{"formula": "regular C-C bond with an additional N near the polar 4H-SiC/SiO2 interface (model 4)", "case": "1.1 Å into the 4H-SiC from interface 1, the Si face, (0001), of 4H-SiC against SiO2", "xc": "HSE06", "remark": "one site in one model; the passivant doesn't stay bonded at the defect; the defect moves or rebonds away from this site; includes a wider rearrangement of the stack; not checked against measurements", "ΔE_r for passivation at E_F = (E_c + E_v)/2 of 4H-SiC (atoms exchanged with N2 molecules, negative = exothermic) [eV]": 1.35, "passivation energy E_pass (NH3 in, 3/2 H2 out, negative = exothermic) at midgap Fermi level of 4H-SiC [eV]": 2.46}
{"formula": "O vacancy with added N near the SiO2/Si(001) interface (model 3)", "case": "0.4 Å into the amorphous SiO2 from interface 1", "xc": "HISS", "remark": "one site in one model; the defect moves or rebonds away from this site; not checked against measurements", "ΔE_pass (molecular N2 reference, E_F at Si midgap, negative if exothermic) [eV]": -1.83, "reaction energy for passivation by NH3 with release of 3/2 H2 (E_F at Si mid-gap, negative = exothermic) [eV]": -0.61}
{"formula": "O vacancy with added N near the Al2O3/GaN(0001) interface", "case": "1.1 Å into the amorphous Al2O3 from interface 2, the N face, (000-1), of GaN against Al2O3", "xc": "HISS", "remark": "one site in one model; the defect moves or rebonds away from this site; not checked against measurements", "passivation energy referenced to molecular N2 (negative = exothermic, E_F at mid-gap of GaN) [eV]": -1.39, "passivation energy using NH3, liberating 3/2 H2, negative when exothermic, with E_F at gap centre of GaN [eV]": -0.17}
{"formula": "N-decorated O vacancy near the interface of amorphous Al2O3 on amorphous InGaZnO4", "case": "5.1 Å into the amorphous Al2O3 from interface 2", "xc": "r²SCAN", "remark": "one site in one model; includes a wider rearrangement of the stack; a lower structure may be missing; the defect moves or rebonds away from this site; a nearby site is lower; a lower state of another sort isn't counted; an unsure charge correction; not checked against measurements", "passivation reaction energy at the midgap Fermi level of amorphous InGaZnO4, chemical potential set by N2 molecules (negative if exothermic) [eV]": 1.82, "reaction energy of passivation by NH3 with release of 3/2 H2, Fermi level at midgap of amorphous InGaZnO4 (negative = exothermic) [eV]": 2.81}
{"formula": "an O vacancy with added N near the interface of amorphous HfO2 on amorphous SiO2", "case": "1.5 Å into the amorphous SiO2 from interface 1", "xc": "HSE06", "remark": "one site in one model; not checked against measurements", "passivation reaction energy at the midgap Fermi level of amorphous HfO2, chemical potential set by N2 molecules (negative if exothermic) [eV]": -0.39, "reaction energy of passivation by NH3 with release of 3/2 H2, Fermi level at midgap of amorphous HfO2 (negative = exothermic) [eV]": 0.72}
{"formula": "N-decorated O vacancy near the interface of amorphous La2O3 on amorphous HfO2", "case": "0.5 Å into the amorphous HfO2 from interface 1", "xc": "HSE06", "remark": "one site in one model; a lower structure may be missing; not checked against measurements", "passivation reaction energy at the midgap Fermi level of amorphous La2O3, chemical potential set by N2 molecules (negative if exothermic) [eV]": 0.55, "reaction energy of passivation by NH3 with release of 3/2 H2, Fermi level at midgap of amorphous La2O3 (negative = exothermic) [eV]": 1.66}
{"formula": "regular As-As bond + N, near the Al2O3/In0.5Ga0.5As(001) interface, As-terminated", "case": "1.2 Å into the In0.5Ga0.5As from interface 1, the upper As-terminated (001) face of In0.5Ga0.5As against Al2O3", "xc": "r²SCAN", "remark": "one site in one model; not checked against measurements", "passivation energy referenced to molecular N2 (negative = exothermic, E_F at mid-gap of In0.5Ga0.5As) [eV]": 1.13, "passivation energy using NH3, liberating 3/2 H2, negative when exothermic, with E_F at gap centre of In0.5Ga0.5As [eV]": 2.12}
{"formula": "O vacancy with added N near the Al2O3/Si(001) interface", "case": "0.2 Å into the amorphous Al2O3 from interface 1, the upper (001) face of Si against Al2O3", "xc": "HSE06", "remark": "one site in one model; not checked against measurements", "ΔE_pass (molecular N2 reference, E_F at Si midgap, negative if exothermic) [eV]": -1.38, "reaction energy for passivation by NH3 with release of 3/2 H2 (E_F at Si mid-gap, negative = exothermic) [eV]": -0.27}